Simulation summary

tetragonal Sc₅Pd₄Pt₅ZnSn₄ (space group I-4), (312) surface plane | LDA | γ_surf 1.41 J m⁻²
trigonal Ac₃Ge₂C₁₂ (space group P-3m1) | r2SCAN+D4 | average volume per atom 15.4 Å3/atom
Tl3NdSe3 (space group P21/m) | HSE (remark: 4f levels left out) | computed direct gap Eg^dir 1.91 eV | computed energy gap including spin-orbit interaction 1.40 eV
monoclinic Sm₂LuMnO₆ (space group P2₁/c) | r2SCAN+U (remark: 4f moments left out) | magnetic moment per atom 0.00 μB/atom